Calculated properties

Hf3GeC2 in P63/mmc by DFT-r2SCAN => spin polarisation of the current, negative for the minority spin 0.00 %, lowest plasma frequency of any direction 4.45 eV, highest plasma frequency of any direction 5.15 eV, resistivity times mean free path 15.8 10⁻¹⁶ Ω m², resistivity times mean free path, along the best axis 14.9 10⁻¹⁶ Ω m², resistivity times mean free path, along the worst axis 18.1 10⁻¹⁶ Ω m²
Bi2Te3-type In2Te3 in R-3m by r2SCAN+rVV10 => spin polarisation of the current, negative for the minority spin 0.00 %, root-mean-square Fermi velocity 5.60 10⁵ m/s, lowest plasma frequency of any direction 2.07 eV, resistivity times mean free path 52.2 10⁻¹⁶ Ω m², resistivity times mean free path, along the best axis 32.8 10⁻¹⁶ Ω m², resistivity times mean free path, along the worst axis 74.4 10⁻¹⁶ Ω m²
Ir3Au2 in R-3m by DFT-r2SCAN => spin polarisation of the current, negative for the minority spin 9 %, lowest plasma frequency of any direction 5.43 eV, highest plasma frequency of any direction 6.76 eV, resistivity times mean free path 7.3 10⁻¹⁶ Ω m², resistivity times mean free path, along the best axis 6.6 10⁻¹⁶ Ω m², resistivity times mean free path, along the worst axis 9.1 10⁻¹⁶ Ω m²
tetragonal barium tantalum oxide Ba2TaO4 in I4/mmm by DFT-r2SCAN => spin polarisation of the current, negative for the minority spin 0.00 %, lowest plasma frequency of any direction 2.38 eV, highest plasma frequency of any direction 3.72 eV, resistivity times mean free path 22.8 10⁻¹⁶ Ω m², resistivity times mean free path, along the best axis 19.3 10⁻¹⁶ Ω m², resistivity times mean free path, along the worst axis 35.1 10⁻¹⁶ Ω m²
monoclinic intermetallic Sr7Au5 in C2/m by DFT-r2SCAN => spin polarisation of the current, negative for the minority spin 0.00 %, lowest plasma frequency of any direction 2.26 eV, highest plasma frequency of any direction 2.53 eV, resistivity times mean free path 36.6 10⁻¹⁶ Ω m², resistivity times mean free path, along the best axis 33.0 10⁻¹⁶ Ω m², resistivity times mean free path, along the worst axis 40.8 10⁻¹⁶ Ω m²
Ni3Si in Pm-3m by DFT-r2SCAN => spin polarisation of the current, negative for the minority spin 0.00 %, lowest plasma frequency of any direction 1.96 eV, highest plasma frequency of any direction 1.96 eV, resistivity times mean free path 24.1 10⁻¹⁶ Ω m², resistivity times mean free path, along the best axis 24.1 10⁻¹⁶ Ω m², resistivity times mean free path, along the worst axis 24.1 10⁻¹⁶ Ω m²
trigonal intermetallic Li2In2Sn in P-3m1 by r2SCAN+rVV10 => spin polarisation of the current, negative for the minority spin 0.00 %, root-mean-square Fermi velocity 10.52 10⁵ m/s, lowest plasma frequency of any direction 6.38 eV, resistivity times mean free path 12.7 10⁻¹⁶ Ω m², resistivity times mean free path, along the best axis 12.3 10⁻¹⁶ Ω m², resistivity times mean free path, along the worst axis 13.6 10⁻¹⁶ Ω m²
A15 IrMo3 by DFT-r2SCAN => spin polarisation of the current, negative for the minority spin 0.00 %, lowest plasma frequency of any direction 4.46 eV, highest plasma frequency of any direction 4.46 eV, resistivity times mean free path 9.0 10⁻¹⁶ Ω m², resistivity times mean free path, along the best axis 9.0 10⁻¹⁶ Ω m², resistivity times mean free path, along the worst axis 9.0 10⁻¹⁶ Ω m²
WC-type ZrTe by r2SCAN+rVV10 => spin polarisation of the current, negative for the minority spin 0.00 %, root-mean-square Fermi velocity 2.78 10⁵ m/s, lowest plasma frequency of any direction 0.92 eV, resistivity times mean free path 164.9 10⁻¹⁶ Ω m², resistivity times mean free path, along the best axis 139.6 10⁻¹⁶ Ω m², resistivity times mean free path, along the worst axis 181.3 10⁻¹⁶ Ω m²
cubic Ca5B3N6 in Im-3m by DFT-r2SCAN => spin polarisation of the current, negative for the minority spin 0.00 %, lowest plasma frequency of any direction 1.94 eV, highest plasma frequency of any direction 1.94 eV, resistivity times mean free path 32.6 10⁻¹⁶ Ω m², resistivity times mean free path, along the best axis 32.6 10⁻¹⁶ Ω m², resistivity times mean free path, along the worst axis 32.6 10⁻¹⁶ Ω m²
orthorhombic intermetallic Sc2TaCo3 in Cmmm by r2SCAN+rVV10 => spin polarisation of the current, negative for the minority spin 60 %, root-mean-square Fermi velocity 4.86 10⁵ m/s, lowest plasma frequency of any direction 2.85 eV, resistivity times mean free path 18.8 10⁻¹⁶ Ω m², resistivity times mean free path, along the best axis 14.7 10⁻¹⁶ Ω m², resistivity times mean free path, along the worst axis 28.4 10⁻¹⁶ Ω m²
trigonal intermetallic Au2Al3 in P-3m1 by DFT-r2SCAN => spin polarisation of the current, negative for the minority spin 0.00 %, lowest plasma frequency of any direction 6.15 eV, highest plasma frequency of any direction 7.06 eV, resistivity times mean free path 12.1 10⁻¹⁶ Ω m², resistivity times mean free path, along the best axis 11.1 10⁻¹⁶ Ω m², resistivity times mean free path, along the worst axis 14.4 10⁻¹⁶ Ω m²